First-principles data

double perovskite strontium aluminum niobate, substitutional Ir on the Al site, 1/4 substitution by DFT (r2SCAN) (remark: doubtful) → substitution energy E$_{sub}$ 6.86 eV
alpha-tungstia (No. 130), substitutional Au on the W site, 1/8 substitution by hybrid DFT (HSE06) (remark: doubtful: the run may have ended in a false, metastable or unconverged electronic or spin state) → substitution energy E$_{sub}$ 13.93 eV